| Formula | Symmetry | System | Method | Remark | Result |
|---|---|---|---|---|---|
| single Cu adatom at an Ni-substituted close-packed step of Cu(100), with every second edge atom replaced by Ni | - | - | transition-state theory on RPBE with r²SCAN+rVV10's prefactor | the same calculation in r2SCAN+rVV10 missed its lab check on barriers; the added element's arrangement is assumed; the prefactor is assumed, and may be tenfold off | Γex per path for step descent at 25 °C 270 s⁻¹; Γex per path for step descent at 100 °C 29000 s⁻¹; Γex per path for step descent at 250 °C 6.2e+06 s⁻¹; Γex per path for step descent at 400 °C 1.2e+08 s⁻¹ |
| quartz (SiO2) | P3_221 | gallium at the silicon position (Ga_Si), most stable configuration of each charge state | r2SCAN | not checked against measurements | lowest principal value of the elastic dipole tensor for q = -1, EF = E_VBM (positive = expansive) 0.7 eV; intermediate principal value of the elastic dipole tensor (positive = expansive) for charge state -1, Fermi level at the VBM 1.3 eV; largest principal value of the elastic dipole tensor in charge state -1 with the Fermi level at the VBM (positive for lattice expansion) 4.6 eV |
| the gas-phase ligand exchange RhCp(CO)2 + AlCl3 → RhCl(CO)2 + AlCpCl2 | - | - | transition-state theory with Eckart tunneling on ωB97M-V//ωB97X-D3(BJ) | not checked against measurements; in ωB97M-V at 300 °C it's limited by the products' separation, so only an upper bound | log10 of the per-collision reaction probability at 100 °C in the high-pressure limit -19.6; log10 of the per-collision reaction probability at 200 °C in the high-pressure limit -15.1; log10 of the per-collision reaction probability at 300 °C in the high-pressure limit -12.3; log10 of the per-collision reaction probability at 400 °C in the high-pressure limit -10.3 |
| nitrogen incorporated in place of oxygen in an amorphous oxide of In, Ga and Zn in the atomic ratio 3:2:1 | - | threefold O site in the pristine host with Ga at 1.84 Å and In at 2.08 and 2.11 Å, EF = EC, ½N2 and ½O2 as references | r2SCAN | a learned potential made the glass; not checked against measurements, and a related check on crystals missed; one site in one model | energy of formation for charge state +1 5.04 eV; energy of formation for charge state -1 4.58 eV |
| the Σ57 (871)[-111] symmetric tilt grain boundary in bcc Ta | - | - | r2SCAN | may depend on the cell's size | radius of the largest sphere that contains no nucleus 2.04 Å |
| hydroxylated m-HfO2(-111) slab with 2.3 singly coordinated and 2.3 bridge-bonded OH groups per nm² of surface | - | surface Hf atom (bonded to 6 O, and to Cl of the adsorbate; 1.5 Å below the adsorbate-free surface's top heavy atom) beside reacted HCl (split into Cl (on Hf) and H (on O)), coverage = 0.76/nm2 | HSE06 ΔSCF on r²SCAN+rVV10 geometries | its lab check passed, but had no case like this; other products may be lower; less sure for a transition metal in a compound | Hf 4f7/2 core-level shift with respect to the substrate line 0.09 eV |
| *CH3C(O)NCH → *CH3C(O)NC + *H over Ru(10-15) | - | - | rev-vdW-DF2 | this method missed its lab check | forward barrier Ea,fwd, referenced to the adsorbed reactant 0.42 eV |
| gaseous Ni(MeCp)H | - | name: hydrido(methylcyclopentadienyl)nickel | PBE0-D3(BJ)//ωB97X-D3(BJ) | the singlet is spin-contaminated, so the true gap is probably about twice this | ΔE(triplet → singlet) excluding zero-point energy 0.40 eV |
| gas-phase dissociative electron attachment e⁻ + SiCpH2 → SiH2⁻ + Cp | - | - | ωB97M-V//ωB97X-D3(BJ) | not checked against measurements | reaction threshold energy from thermochemistry at 0 K 0.92 eV |
| a-Si3N4 with 4.3 NH2/nm² and 4.3 NH/nm² | - | bis(cyclopentadienyl)ruthenium adsorbed on a full inhibitor layer of acetylacetone (enol) (bound by Hacac + NH2* → C5H7O2* + NH3; 3.4 per nm²), less one molecule per cell,, 1.16 nm² supercell | r²SCAN+rVV10 | one patch of a glass that a learned potential made; the slab has a lower form | closest-contact distance r_min from adsorbate H to inhibitor H 2.11 Å; elevation of the precursor's Ru above the highest non-hydrogen atom of the undisturbed layer 1.6 Å; q_Bader of the adsorbed molecule 0.01 e |
| Si | - | gold-fluorine pair (Au_Si–F_i), charge 0, C1 symmetry, local vibrational mode: the only one found about its light atoms, mainly a stretch of Si-F | r2SCAN | the ground state's spin is unsure; further local modes may be missing | Δω_harm (²⁸Si→³⁰Si, one Si at 1.61 Å from defect F) -10.2 1/cm |
| hydroxylated α-Al2O3(0001) surface with 15.3 bridging OH groups per nm² | - | Si atom (in C8H11O2Si; bonded to 2 O and C, and to O of the surface) of the adsorbed product of the step O-H* + SiPh(OMe)3 → O-SiPh(OMe)2* + MeOH, coverage = 0.73/nm2 | PBEsol ΔSCF on r²SCAN+rVV10 geometries | not checked against measurements; the product may have lower forms | core-level Si 2p3/2 binding-energy shift (relative to Si bonded to 3 O and C in gaseous SiPh(OMe)3) -0.84 eV |
| thermal ALD of RhSi on Si-terminated MnP-type RhSi(011) (axes b < a < c) from Rh(CH2CHCH2)3, then SiCl4, then H2 | - | doses: 10 Pa for 2 s then 100 Pa for 10 s then 100 Pa for 10 s, with 5 s purges | a mean-field microkinetic model on RPBE//rev-vdW-DF2 (worse than guessing on published processes) | this model missed its lab check; growth from the precursor alone may be false; the precursor already loosens a ligand as it lands; the model has no sink for the precursor's carbon, so any that stays limits growth; unlimited, CVD-like growth from an endless supply of gas, off the film's composition; not yet steady | net growth per cycle of rhodium at a deposition temperature of 400 °C 0.64 atoms/nm²; net growth per cycle of silicon at a deposition temperature of 400 °C 0.00 atoms/nm² |
| amorphous InGaZnO4 (cooled at 270 K/ps) | - | O atom (bonded to 2 In, 1 Ga and 1 Zn; 3.55 Å from the defect) at an O vacancy (charge 0; the missing O was bonded to 2 In and 1 Zn; nearest metals Zn at 1.7 Å, In at 1.9 Å, In at 2.4 Å, Zn at 2.9 Å and Zn at 3.1 Å) | r2SCAN | such values missed their lab check; a learned potential made the glass | nuclear quadrupole coupling constant C_Q of ¹⁷O 3.03 MHz; EFG asymmetry parameter η 0.26 |
| beta-Ga2O3 | C2/m | Mg on Ga's site, octahedral Ga site, charge -1, no free-carrier scattering, 1e20 defects/cm³ | r²SCAN + T-matrix and Boltzmann transport | this method missed its lab check on dopants that give free carriers; the defect's scattering is probably a little low | average rate of phonon scattering by defects at 1.5 THz 0.27 ns⁻¹; average rate of phonon scattering by defects at 2 THz 0.99 ns⁻¹; average rate of phonon scattering by defects at 3 THz 3.8 ns⁻¹; average rate of phonon scattering by defects at 4 THz 19 ns⁻¹; average rate of phonon scattering by defects at 6 THz 60 ns⁻¹ |
| cubic diamond (C) | - | nitrogen substitutional (N_C), zero net charge, N↑ − N↓ = 1 | r2SCAN | - | smallest eigenvalue of the on-site force-constant matrix of N 29.0 eV/Å²; N self-force constant in the principal direction of intermediate stiffness 46.1 eV/Å²; on-site spring constant k_max of nitrogen in the direction of greatest stiffness 46.1 eV/Å² |
| reaction Mo(acac)3(g) + 9/4 Zn(C2H5)2(g) → Mo(s) + 9/4 Zn(g) + 9/4 CHCCCH(g) + 9/2 C2H4(g) + 6 CO(g) + 21/2 H2(g) | - | acac: acetylacetonate | optB88-vdW//rev-vdW-DF2 | this method missed its lab check, putting depositions too far uphill | reaction energy (electronic) 24.99 eV; free energy change of the reaction at 200 °C, 1 bar of each gas 7.21 eV; free energy change of the reaction at 300 °C, 1 bar of each gas 4.12 eV; free energy change of the reaction at 400 °C, 1 bar of each gas 1.03 eV |
| wurtzite GaN with Zn on 25% of the cation sites and Nb on 12.5% of the cation sites | - | stress-free, one quasi-random Ga30Zn12Nb6N48 cell, uniform polarization reversal through the layered hexagonal structure | HSE06 on r²SCAN+rVV10 geometries | - | calculated bandgap (at the transition state) 2.05 eV |
| ZnSe | F-43m | Hg replacing Zn at the coherent twin interface with (111) twin plane, twinned by rotation, not reflection, net charge 0 | HSE06 on r²SCAN geometries | not checked against measurements | ΔE_seg (site adjacent to the fault plane, nearest position, negative = segregation favored) -0.011 eV |
| Cl-terminated Si(001)-(2×1) | - | neutral Pb atom on Si's site, 2.36 nm² surface cell | r²SCAN+rVV10 | this method missed its lab check | segregation energy from layer 9 to the surface layer, negative if favorable -0.06 eV; energy of the atom in the second layer relative to the ninth layer -0.22 eV; segregation energy from the ninth to the third atomic layer (between the dimer rows), negative if favourable -0.26 eV; ΔE(9→3) under a dimer row, negative when favorable 0.02 eV; ΔE_seg (L9 → L4, trough site between dimer rows), <0 favourable -0.24 eV; segregation energy from the ninth to the fourth atomic layer (under a dimer row), negative if favourable 0.16 eV |
| Tl at the Σ9 (221)[1-10] symmetric tilt grain boundary in fcc Au | - | one solute atom per 0.77 nm² | r2SCAN | only its sign was checked against measurements | Rice-Wang change in work of separation per solute atom, solute left in its as-cleaved position (negative if embrittling) -0.72 eV; change in work of separation per area, solute retained at the site exposed by cleavage -0.15 J m-2 |
| 3C-SiC | F-43m | indium at the silicon position (In_Si), net charge -1 e | HSE06 (partly with r²SCAN force constants) + T-matrix | not checked against measurements; the defect's scattering is probably a little low; a weak resonance can come from the cell's size; from a small supercell, whose images affect the defect strongly | resonant frequency of phonon–defect scattering 4.4 THz |
| AlN | - | sodium interstitial defect (Na_i), at the lowest point of the migration energy curve | HSE06 | depends on the cell's size; not checked against measurements | lowest principal value of the elastic dipole tensor for q = +1, EF = E_VBM (positive = expansive) 11.4 eV; intermediate principal value of the elastic dipole tensor (positive = expansive) for charge state +1, Fermi level at the VBM 11.4 eV; largest principal value of the elastic dipole tensor in charge state +1 with the Fermi level at the VBM (positive for lattice expansion) 15.6 eV |
| W on S's site in free-standing monolayer 2H-WS2 | - | - | rev-vdW-DF2 | such values missed their lab check | charge-state transition level (+/0) referenced to the VBM 0.60 eV; charge-state transition level (+/0) under the CBM 1.27 eV; vacuum-aligned ε(+1/0) -5.33 eV; charge-state transition level (0/-) referenced to the VBM 1.72 eV; charge-state transition level (0/-) under the CBM 0.15 eV; vacuum-aligned ε(0/-1) -4.21 eV |
| gaseous AlMeEt | - | name: ethyl(methyl)aluminium | PBE0-D3(BJ)//ωB97X-D3(BJ) | not checked against measurements | vertical ionization potential 6.95 eV; VEA 0.53 eV; EA_ad 0.82 eV; E(neutral) − E(anion) at the anion's equilibrium geometry 1.04 eV |
| gas-phase dissociative ionization e⁻ + BMe(AsH3) → BMe + AsH3⁺ + 2 e⁻ | - | - | CCSD(T)//ωB97X-D3(BJ) | not checked against measurements; a ground state's spin is unsure | reaction threshold energy from thermochemistry at 0 K 9.70 eV |
| LiNbO3 | R3c | LiNbO3-type phase, compressed in the [10-10] direction under uniaxial stress conditions | r2SCAN | past the peak, where the crystal may have given way; past the first instability in r2SCAN | transverse strain along [-12-10] at 22.5% compressive strain 3.9 % |
| organosilicate glass (SiCOH) with two methyl groups to three Si (modelled as Si27C18O45H54) | - | reaction Si-CH3 + H2S → Si-SH + CH4 of one molecule with one Si-CH3 bond, at the bond with the lowest transition state found | r²SCAN on r²SCAN+rVV10 geometries | barely checked against measurements; the glass is a bond-switching model; probably about 0.2 eV too low, to judge by coupled cluster on molecules | activation energy relative to the molecule's lowest-energy state next to the bond 2.18 eV |
| dipolar dissociation (DD) channel e⁻ + SeCl(SH) → Cl⁻ + [Se(SH)]⁺ + e⁻ (gas phase) | - | - | CCSD(T)//ωB97X-D3(BJ) | not checked against measurements; a ground state's spin is unsure | reaction threshold energy from thermochemistry at 0 K 7.93 eV |
| (Y, Ta) co-doped monoclinic HfO2 (P21/c) with 3.12% Y and 3.12% Ta on the cation sites | - | zero stress, one Hf30YTaO64 special quasirandom structure (SQS) | r²SCAN+rVV10 | not checked against measurements | arithmetic mean of the Voigt and Reuss bulk moduli 186 GPa; polycrystalline shear modulus in the Hill approximation 103 GPa |
| TS for the gas-phase reaction of WF6 with Si(NH2)4 to give W(NH2)F5 and SiF(NH2)3 | - | singlet path; second reactant: a molecular model of an amino group; surface modeled: silicon nitride | ωB97X-D3(BJ) | - | distance between the W and F atoms of the bond being broken 2.03 Å; W–F Mayer BO (bond being broken) 0.59; distance between the Si and N atoms of the bond being broken 1.94 Å; Si–N Mayer BO (bond being broken) 0.74; distance between the W and N atoms of the bond being made 2.15 Å; MBO(W···N) for the bond being formed 0.73 |
| decomposition of adsorbed SiFN(CH3)2 to adsorbed N(CH3)2 and adsorbed SiF on Ni/Si-terminated NiSi(111) | - | - | harmonic transition-state theory on rev-vdW-DF2 | this method missed its lab check on barriers | log10 of the reverse rate coefficient in s⁻¹ per surface site at 300 °C, for unit coverages of the reacting species 4.8 |